Simulation summary

| Compound | System | Functional | Remark | Bond dissociation energy at 0 K [eV] |
|---|---|---|---|---|
| the gas-phase dissociation Ru(MeCp)(dmpd) → Ru(MeCp) + dmpd | dmpd: 2,4-dimethylpentadienyl | PBE0-D3(BJ)//ωB97X-D3(BJ) | not checked against measurements | 5.08 |
| gas-phase dissociation In(NMe2)2 → In(NMe2) + NMe2 | - | B2GP-PLYP-D3(BJ)//ωB97X-D3(BJ) | not checked against measurements | 0.58 |
| reaction NbS2(g) → NbS(g) + S(g) | - | ωB97M-V//ωB97X-D3(BJ) | not checked against measurements | 4.88 |
| reaction BiOCl(g) → BiO(g) + Cl(g) | - | ωB97M-V//ωB97X-D3(BJ) | not checked against measurements | 2.87 |